DFT results

Calculations on a free-standing (111) slab of nonpolar orthorhombic (Pbcn) HfO₂ with 5 cation layers (indexed with a = 4.9 Å, b = 5.7 Å, c = 5.2 Å, clean slab biaxially strained by -1.5%) with one-shot HSE06 on r2SCAN+rVV10 orbitals and geometries (remark: not checked against measurements; the film left that phase as it relaxed, and what it became depends on the search) yield a (E_slab − N·E_bulk)/(2A), with E_bulk at the same strain as the slab of 1.213 J/m2 and an energy relative to the unstrained bulk monoclinic (P21/c) phase of 441.1 meV per cation.

With LDA on r2SCAN+rVV10 geometries, we obtain for a Pca2_1 ZrO₂ (111) slab in vacuum (3 cation layers) (polar axis along c, 4 O per surface replaced by 2 F each, per 46 Å² cell) (remark: not checked against measurements; includes the effect of the field from its faces' net charge; it may have no barrier to the lower form; only metastable) a slab excess energy over the bulk crystal and isolated HF and H₂O at 0 K, divided by the combined area of both faces of -1.060 J/m2, an energy with respect to the bulk monoclinic (P21/c) phase and isolated HF and H₂O molecules at 0 K of -464.6 meV per cation and an E_sub per substitution of 2 F for one O on the pristine slab, using HF and producing H₂O (negative when energetically favoured) of -1.800 eV.

With HSE06 on r2SCAN+rVV10 geometries, we obtain for a freestanding (010)-oriented monoclinic Hf₀.₅Zr₀.₅O₂ (P21/c) thin film with a thickness of 4 cation layers (clean surfaces, Hf and Zr occupying alternate lattice planes) (remark: not checked against measurements; the film left that phase as it relaxed, and what it became depends on the search) a surface excess energy per unit area relative to the parent crystal, averaged over both sides of 1.148 J/m2, a ΔE vs. bulk monoclinic (P21/c) of 475.8 meV per cation and an abs. face-to-face vacuum-level offset of 0.00 eV.